Relaxed structures from a DFT study of the Se vacancy at the Se core of the 30° Shockley partial in ZnSe (F-43m)

They can include metastable forms and reference structures, such as a clean host or a free molecule. Learned potentials proposed many of the starting structures, and made any amorphous part.

The defect in the dipole's cell (Se287Zn288, charge +2), relaxed in r2SCAN:
575
Lattice="21.4935 -19.6491 0.9503 20.2659 19.6491 -1.1305 0 0 16.0278" pbc="T T T"
Zn 27.238 10.238 -0.573
Se 27.221 12.677 -0.562
Se 11.013 9.403 -0.486
Se 24.94 9.401 -0.462
Zn 11.041 6.932 -0.408
Zn 24.966 6.96 -0.427
Se 17.986 9.384 -0.371
Zn 13.338 10.204 -0.41
Zn 20.299 10.183 -0.388
Se 20.272 12.639 -0.38
Se 13.341 12.674 -0.422
Zn 22.577 13.419 -0.442
Zn 15.669 13.471 -0.367
Se 22.565 15.899 -0.385
Zn 22.738 3.675 -0.256
Se 15.716 6.127 -0.337
Se 22.676 6.121 -0.348
Zn 18.029 6.929 -0.326
Zn 18.035 16.763 -0.297
Se 20.452 2.844 -0.218
Zn 15.799 3.672 -0.244
Se 25.238 -0.439 -0.057
Zn 13.678 0.418 -0.078
Zn 20.601 0.396 -0.071
Zn 27.481 0.456 -0.087
Se 23.108 -3.706 0.107
Zn 11.528 -2.859 0.141
Zn 25.415 -2.898 0.14
Se 30.185 -3.631 0.245
Se 27.854 -6.966 0.289
Se 9.24 -3.723 0.283
Zn 9.266 -6.166 0.364
Zn 30.17 -6.132 0.353
Se 37.202 -3.713 0.649
Zn 4.661 -3.512 0.554
Zn 32.533 -2.908 0.574
Se 32.754 -0.411 0.841
Se 39.674 -0.425 0.793
Zn 37.393 0.428 0.844
Zn 2.044 0.586 0.942
Se 37.595 2.873 1.053
Zn 33.083 3.804 1.185
Se 33.068 6.221 1.233
Zn 30.727 0.671 1.399
Se 30.757 3.036 1.44
Zn 28.418 7.023 1.429
Se 28.412 9.45 1.416
Zn 5.292 3.565 1.486
Zn 7.534 6.902 1.523
Zn 23.774 10.208 1.548
Zn 26.064 13.48 1.466
Se 12.219 6.126 1.612
Se 26.14 6.151 1.573
Se 14.505 9.395 1.601
Se 21.468 9.387 1.615
Zn 16.826 10.196 1.632
Se 16.82 12.658 1.637
Se 23.754 12.659 1.557
Zn 19.138 13.464 1.639
Se 9.97 2.839 1.657
Zn 12.296 3.664 1.711
Zn 26.167 3.715 1.66
Se 19.203 6.119 1.684
Zn 14.54 6.933 1.657
Zn 21.506 6.937 1.655
Se 19.165 15.925 1.696
Zn 21.477 16.734 1.679
Se 23.906 2.844 1.755
Se 16.977 2.857 1.775
Zn 19.28 3.668 1.775
Se 7.807 -0.463 1.885
Se 14.837 -0.409 1.936
Se 21.775 -0.436 1.947
Se 28.7 -0.413 1.942
Zn 10.153 0.391 1.919
Zn 17.134 0.409 1.924
Zn 24.057 0.399 1.928
Se 19.612 -3.689 2.085
Zn 14.967 -2.856 2.086
Zn 21.921 -2.889 2.095
Se 24.349 -16.822 2.174
Zn 19.659 -15.949 2.151
Se 19.712 -13.5 2.222
Zn 22.037 -12.689 2.242
Se 22.047 -10.235 2.241
Zn 17.414 -9.387 2.234
Se 24.353 -6.979 2.225
Se 17.371 -6.941 2.19
Zn 12.733 -6.122 2.247
Zn 19.685 -6.141 2.179
Se 12.668 -3.678 2.154
Se 26.627 -3.692 2.166
Zn 8.059 -2.912 2.248
Zn 28.945 -2.901 2.206
Zn 15.124 -12.628 2.271
Se 15.096 -10.191 2.28
Zn 24.375 -9.445 2.292
Zn 26.667 -6.168 2.276
Se 26.704 -13.608 2.38
Se 29.021 -10.271 2.391
Zn 10.457 -9.386 2.394
Se 10.428 -6.95 2.364
Se 31.339 -6.949 2.377
Zn 31.336 -9.432 2.452
Zn 33.672 -6.17 2.527
Se 5.76 -3.694 2.639
Se 33.711 -3.69 2.58
Zn 36.06 -2.893 2.657
Se 36.217 -0.425 2.831
Zn 40.801 0.414 2.828
Zn 33.973 0.473 2.864
Se 1.341 -0.449 2.965
Zn 36.482 3.728 3.068
Se 34.156 2.899 3.167
Zn 31.913 7.034 3.251
Se 29.597 6.235 3.419
Zn 27.237 10.246 3.427
Se 27.223 12.685 3.44
Se 6.46 2.819 3.532
Zn 29.557 3.826 3.458
Se 8.725 6.117 3.546
Se 11.016 9.41 3.521
Se 24.94 9.405 3.544
Zn 8.788 3.658 3.641
Zn 11.045 6.941 3.602
Zn 24.966 6.963 3.58
Se 17.99 9.386 3.638
Zn 13.34 10.207 3.597
Zn 20.302 10.196 3.622
Se 20.289 12.65 3.633
Se 13.341 12.676 3.585
Zn 15.669 13.471 3.643
Zn 22.601 13.459 3.582
Se 22.6 15.911 3.65
Se 13.48 2.862 3.738
Se 27.339 2.883 3.668
Se 15.715 6.125 3.672
Se 22.676 6.121 3.659
Zn 18.029 6.93 3.682
Zn 18.035 16.759 3.719
Se 20.452 2.843 3.789
Zn 15.794 3.67 3.764
Zn 22.738 3.675 3.751
Se 11.33 -0.41 3.937
Se 18.303 -0.419 3.94
Se 25.239 -0.439 3.949
Zn 6.756 0.392 3.906
Zn 13.635 0.411 3.905
Zn 20.599 0.395 3.934
Zn 27.482 0.457 3.92
Se 20.801 -16.788 4.149
Se 16.13 -3.677 4.097
Se 23.109 -3.706 4.115
Zn 11.486 -2.856 4.141
Zn 18.435 -2.869 4.077
Zn 25.417 -2.898 4.147
Zn 23.145 -15.964 4.178
Se 23.196 -13.513 4.243
Zn 18.573 -12.665 4.231
Se 18.567 -10.217 4.237
Zn 20.888 -9.415 4.242
Se 20.856 -6.961 4.19
Se 13.895 -6.934 4.248
Zn 23.174 -6.168 4.218
Zn 16.205 -6.123 4.19
Se 16.25 -13.479 4.265
Se 25.542 -10.262 4.308
Zn 13.938 -9.374 4.289
Se 27.856 -6.961 4.296
Se 9.193 -3.692 4.27
Se 30.186 -3.629 4.253
Zn 25.536 -12.729 4.354
Se 11.624 -10.186 4.387
Zn 27.862 -9.44 4.381
Zn 9.26 -6.132 4.364
Zn 30.172 -6.13 4.362
Zn 32.534 -2.907 4.582
Se 37.199 -3.713 4.655
Zn 4.608 -2.847 4.72
Se 32.757 -0.411 4.848
Se 39.652 -0.428 4.809
Se 4.701 -0.436 4.918
Zn 37.379 0.429 4.851
Zn 2.494 0.486 4.981
Se 37.593 2.874 5.06
Zn 33.084 3.803 5.191
Se 33.07 6.22 5.238
Zn 30.728 0.67 5.404
Se 30.757 3.035 5.445
Zn 28.418 7.027 5.433
Se 28.409 9.453 5.417
Zn 5.197 3.662 5.46
Zn 7.539 6.911 5.538
Zn 26.058 13.482 5.464
Se 12.221 6.136 5.622
Se 26.141 6.151 5.578
Se 14.506 9.399 5.608
Se 21.466 9.383 5.621
Zn 16.826 10.2 5.639
Zn 23.77 10.207 5.558
Se 23.754 12.649 5.569
Se 16.822 12.659 5.644
Zn 19.141 13.472 5.645
Se 9.988 2.851 5.669
Zn 12.3 3.679 5.728
Zn 26.167 3.716 5.666
Se 19.201 6.117 5.691
Zn 14.541 6.938 5.666
Zn 21.504 6.935 5.661
Se 19.164 15.929 5.708
Zn 21.479 16.772 5.675
Se 23.907 2.844 5.762
Se 16.974 2.855 5.781
Zn 19.277 3.665 5.781
Se 7.967 -0.445 5.934
Se 14.816 -0.406 5.923
Se 28.7 -0.413 5.949
Zn 17.117 0.405 5.921
Zn 24.057 0.399 5.934
Se 21.776 -0.436 5.951
Zn 10.227 0.416 5.978
Se 12.651 -3.673 6.145
Se 19.612 -3.69 6.091
Zn 14.95 -2.853 6.085
Zn 21.92 -2.889 6.102
Se 24.304 -16.747 6.19
Zn 19.659 -15.946 6.164
Se 19.715 -13.497 6.228
Se 22.05 -10.237 6.25
Zn 17.415 -9.388 6.241
Se 24.354 -6.98 6.235
Se 17.372 -6.942 6.196
Zn 12.723 -6.116 6.248
Zn 19.686 -6.141 6.186
Se 26.627 -3.692 6.174
Zn 28.945 -2.901 6.214
Zn 22.046 -12.694 6.255
Zn 15.125 -12.628 6.278
Se 15.098 -10.192 6.285
Zn 24.378 -9.448 6.308
Zn 26.667 -6.167 6.285
Zn 8.044 -2.866 6.299
Se 26.695 -13.53 6.377
Se 29.025 -10.261 6.401
Zn 10.452 -9.378 6.395
Se 10.42 -6.943 6.359
Se 31.341 -6.946 6.385
Zn 31.339 -9.429 6.463
Zn 33.673 -6.169 6.535
Se 5.778 -3.739 6.635
Se 33.712 -3.689 6.587
Zn 36.06 -2.892 6.666
Se 36.215 -0.425 6.844
Zn 40.813 0.428 6.827
Se 1.315 -0.424 6.918
Zn 33.973 0.474 6.875
Zn 5.94 0.296 7.128
Zn 36.482 3.728 7.075
Se 34.155 2.9 7.174
Zn 31.913 7.033 7.255
Se 6.354 2.764 7.431
Se 29.598 6.231 7.422
Zn 27.237 10.244 7.434
Se 27.223 12.674 7.442
Zn 29.558 3.823 7.463
Se 8.7 6.059 7.55
Se 11.007 9.391 7.528
Zn 8.714 3.565 7.632
Zn 11.014 6.913 7.61
Zn 24.966 6.96 7.586
Se 17.988 9.385 7.644
Se 24.94 9.399 7.551
Zn 13.33 10.198 7.604
Zn 20.301 10.196 7.628
Se 20.287 12.646 7.638
Se 13.338 12.669 7.592
Zn 15.667 13.47 7.648
Zn 22.597 13.471 7.583
Se 22.607 15.909 7.64
Se 13.489 2.863 7.746
Se 27.339 2.881 7.674
Se 15.717 6.127 7.678
Se 22.676 6.119 7.665
Zn 18.029 6.931 7.689
Zn 18.034 16.763 7.722
Se 20.452 2.842 7.795
Zn 15.797 3.672 7.773
Zn 22.738 3.674 7.757
Se 18.302 -0.42 7.934
Zn 13.661 0.411 7.924
Zn 20.598 0.393 7.936
Zn 27.481 0.457 7.926
Se 11.379 -0.413 7.979
Se 25.238 -0.439 7.956
Se 16.125 -3.676 8.094
Se 23.108 -3.706 8.122
Zn 11.481 -2.858 8.146
Zn 18.43 -2.869 8.079
Se 20.791 -16.775 8.162
Zn 23.139 -15.96 8.208
Zn 18.575 -12.666 8.239
Se 18.567 -10.216 8.245
Zn 20.889 -9.415 8.25
Se 20.855 -6.961 8.198
Se 13.892 -6.934 8.247
Zn 23.173 -6.168 8.226
Zn 16.201 -6.123 8.193
Zn 25.416 -2.898 8.155
Se 16.25 -13.478 8.272
Se 23.196 -13.505 8.266
Se 25.543 -10.265 8.328
Zn 13.936 -9.374 8.292
Se 27.856 -6.961 8.305
Se 9.204 -3.704 8.291
Se 30.186 -3.629 8.261
Zn 25.541 -12.738 8.39
Se 11.622 -10.187 8.385
Zn 27.861 -9.44 8.391
Zn 9.254 -6.13 8.369
Zn 30.171 -6.13 8.369
Zn 32.534 -2.906 8.59
Se 37.198 -3.714 8.664
Zn 4.639 -2.848 8.659
Se 39.659 -0.426 8.815
Se 32.757 -0.41 8.858
Zn 2.527 0.365 8.926
Zn 37.388 0.428 8.862
Se 4.734 -0.484 9.015
Se 37.589 2.874 9.07
Zn 33.084 3.805 9.199
Se 33.068 6.222 9.245
Zn 30.728 0.671 9.414
Zn 5.183 3.529 9.433
Zn 28.419 7.014 9.438
Se 28.413 9.437 9.418
Se 30.756 3.037 9.453
Zn 7.524 6.886 9.531
Zn 26.056 13.482 9.459
Se 12.214 6.122 9.624
Se 26.14 6.146 9.585
Se 14.503 9.394 9.614
Se 21.465 9.381 9.627
Zn 16.823 10.197 9.644
Zn 23.77 10.203 9.56
Se 23.753 12.643 9.57
Se 16.821 12.657 9.65
Zn 19.14 13.471 9.644
Se 9.966 2.81 9.662
Zn 12.268 3.658 9.721
Zn 26.166 3.711 9.673
Se 19.202 6.118 9.698
Zn 14.532 6.931 9.669
Zn 21.505 6.934 9.667
Se 19.168 15.927 9.71
Zn 21.488 16.765 9.653
Se 23.905 2.841 9.768
Se 16.981 2.857 9.788
Zn 19.281 3.668 9.788
Se 7.939 -0.506 9.936
Se 14.855 -0.41 9.929
Zn 17.145 0.408 9.928
Zn 24.054 0.397 9.94
Se 21.771 -0.436 9.957
Se 28.7 -0.413 9.956
Zn 10.152 0.344 9.992
Se 12.664 -3.683 10.148
Se 19.607 -3.689 10.096
Zn 14.958 -2.857 10.091
Zn 21.917 -2.889 10.108
Se 24.289 -16.82 10.194
Zn 19.654 -15.944 10.172
Se 19.713 -13.494 10.24
Zn 17.413 -9.387 10.248
Se 24.353 -6.98 10.245
Se 17.367 -6.941 10.202
Zn 19.682 -6.141 10.192
Se 26.626 -3.691 10.182
Zn 28.945 -2.901 10.221
Zn 22.043 -12.688 10.267
Zn 15.125 -12.627 10.285
Se 15.094 -10.19 10.292
Se 22.048 -10.232 10.262
Zn 24.377 -9.447 10.32
Zn 26.666 -6.167 10.292
Zn 12.727 -6.122 10.253
Zn 8.065 -2.848 10.335
Se 26.7 -13.615 10.389
Se 29.021 -10.28 10.404
Zn 10.455 -9.388 10.399
Se 10.427 -6.957 10.358
Se 31.338 -6.953 10.391
Zn 31.332 -9.438 10.466
Zn 33.67 -6.172 10.54
Se 5.784 -3.753 10.627
Se 33.711 -3.692 10.595
Zn 36.06 -2.893 10.672
Zn 40.832 0.423 10.826
Se 1.331 -0.434 10.933
Se 36.218 -0.426 10.853
Zn 33.975 0.474 10.883
Zn 36.482 3.728 11.085
Se 34.155 2.9 11.183
Zn 31.911 7.033 11.263
Se 29.596 6.233 11.434
Zn 27.242 10.212 11.434
Se 27.238 12.639 11.424
Se 6.424 2.756 11.473
Zn 29.556 3.824 11.473
Se 11.011 9.398 11.534
Zn 8.747 3.603 11.621
Se 8.715 6.082 11.552
Zn 11.028 6.925 11.61
Zn 24.965 6.954 11.593
Se 17.988 9.386 11.65
Se 24.938 9.392 11.556
Zn 13.334 10.201 11.609
Zn 20.301 10.195 11.631
Se 20.289 12.647 11.642
Se 13.339 12.672 11.598
Zn 22.602 13.461 11.578
Se 22.611 15.906 11.636
Zn 6.558 0.262 11.729
Se 13.489 2.865 11.744
Se 27.338 2.881 11.682
Se 15.717 6.129 11.682
Se 22.675 6.116 11.672
Zn 18.03 6.932 11.694
Zn 15.667 13.47 11.652
Zn 18.037 16.758 11.719
Se 20.452 2.842 11.803
Zn 15.797 3.675 11.775
Zn 22.738 3.671 11.765
Se 11.451 -0.433 11.95
Zn 13.713 0.419 11.923
Zn 20.6 0.393 11.948
Zn 27.48 0.456 11.933
Se 18.304 -0.419 11.952
Se 25.237 -0.439 11.963
Se 16.128 -3.676 12.105
Se 23.106 -3.706 12.129
Zn 18.433 -2.868 12.088
Se 20.794 -16.78 12.168
Zn 23.144 -15.973 12.182
Zn 18.573 -12.666 12.248
Se 20.852 -6.959 12.206
Zn 23.171 -6.168 12.234
Zn 16.2 -6.122 12.202
Zn 11.509 -2.872 12.155
Zn 25.414 -2.898 12.161
Se 16.248 -13.478 12.281
Se 23.198 -13.517 12.269
Se 25.546 -10.285 12.331
Se 18.565 -10.216 12.253
Zn 13.934 -9.374 12.301
Zn 20.886 -9.414 12.259
Se 27.855 -6.967 12.31
Se 13.89 -6.934 12.259
Se 9.238 -3.749 12.298
Se 30.186 -3.632 12.267
Zn 25.55 -12.763 12.374
Se 11.62 -10.188 12.397
Zn 27.86 -9.448 12.39
Zn 9.273 -6.172 12.377
Zn 30.17 -6.133 12.374
Zn 32.533 -2.908 12.596
Zn 4.626 -2.834 12.588
Se 37.2 -3.714 12.67
Se 39.667 -0.429 12.817
Se 32.756 -0.411 12.865
Zn 2.607 0.399 12.863
Zn 37.392 0.427 12.871
Se 4.768 -0.515 13.149
Se 37.595 2.873 13.078
Zn 33.082 3.804 13.206
Se 33.066 6.222 13.253
Zn 30.727 0.669 13.421
Zn 5.195 3.554 13.395
Se 28.409 9.446 13.439
Zn 26.091 13.411 13.433
Se 30.756 3.035 13.461
Zn 7.534 6.896 13.529
Zn 28.418 7.02 13.451
Se 12.221 6.131 13.631
Se 26.14 6.148 13.594
Se 14.505 9.398 13.621
Se 21.465 9.381 13.633
Zn 23.771 10.197 13.566
Se 23.759 12.644 13.574
Zn 19.138 13.469 13.643
Zn 21.48 16.748 13.627
Se 9.987 2.83 13.67
Zn 12.295 3.671 13.725
Zn 26.167 3.713 13.681
Se 19.202 6.118 13.704
Zn 14.54 6.936 13.676
Zn 21.505 6.932 13.674
Zn 16.825 10.198 13.65
Se 16.82 12.66 13.655
Se 19.167 15.929 13.717
Se 23.906 2.843 13.777
Se 16.978 2.857 13.794
Zn 19.28 3.667 13.795
Se 8.073 -0.512 13.863
Zn 10.307 0.382 13.923
Zn 17.14 0.408 13.946
Zn 24.056 0.399 13.949
Se 14.846 -0.406 13.96
Se 21.773 -0.435 13.967
Se 28.699 -0.414 13.963
Se 19.609 -3.688 14.105
Zn 14.968 -2.854 14.104
Zn 21.918 -2.888 14.115
Se 24.311 -16.807 14.187
Zn 19.661 -15.95 14.174
Se 19.714 -13.5 14.248
Se 24.353 -6.987 14.249
Se 17.368 -6.94 14.21
Zn 19.682 -6.139 14.199
Se 12.673 -3.682 14.169
Se 26.625 -3.695 14.187
Zn 28.943 -2.902 14.227
Zn 22.045 -12.697 14.266
Zn 15.122 -12.627 14.292
Se 15.093 -10.191 14.3
Se 22.049 -10.24 14.267
Zn 24.379 -9.457 14.319
Zn 17.411 -9.387 14.255
Zn 26.665 -6.17 14.296
Zn 12.732 -6.124 14.268
Zn 8.127 -2.901 14.308
Se 26.71 -13.609 14.402
Se 29.022 -10.274 14.411
Zn 10.456 -9.394 14.414
Se 10.43 -6.961 14.384
Se 31.339 -6.951 14.398
Zn 31.335 -9.435 14.471
Zn 33.672 -6.171 14.547
Se 5.826 -3.797 14.548
Se 33.712 -3.691 14.601
Zn 36.061 -2.894 14.678
Zn 40.833 0.407 14.818
Se 1.38 -0.432 14.911
Se 36.218 -0.427 14.858
Zn 33.975 0.473 14.888
Zn 36.481 3.728 15.089
Se 34.155 2.899 15.189
Zn 31.913 7.032 15.273
Se 29.597 6.233 15.442
Se 6.433 2.773 15.511
Zn 29.556 3.824 15.48
Zn 8.788 3.647 15.635
Se 8.717 6.102 15.561
Se 27.339 2.881 15.69
Zn 7.169 0.497 15.772
Se 13.487 2.864 15.755
Se 11.387 -0.416 15.993
Se 18.306 -0.418 15.964
Se 16.132 -3.676 16.117
Zn 18.437 -2.868 16.098
Se 20.811 -16.791 16.177
Zn 23.16 -15.971 16.176
Se 20.853 -6.959 16.21
Zn 23.172 -6.167 16.236
Zn 16.205 -6.123 16.211
Se 16.247 -13.478 16.286
Se 23.201 -13.524 16.278
Zn 18.57 -12.665 16.251
Se 25.545 -10.285 16.337
Se 18.564 -10.216 16.258
Zn 13.937 -9.376 16.31
Zn 20.885 -9.414 16.261
Se 13.895 -6.935 16.271
Zn 25.548 -12.76 16.38
Se 11.623 -10.189 16.409
Zn 27.86 -9.446 16.398
